Calculated properties

r²SCAN with HSE06 band edges predicts that MoIr3 on GaN(0001) (remark: this method failed its lab check) has an n-type Schottky barrier height of 1.47 eV and a p-type Schottky barrier height of 1.68 eV.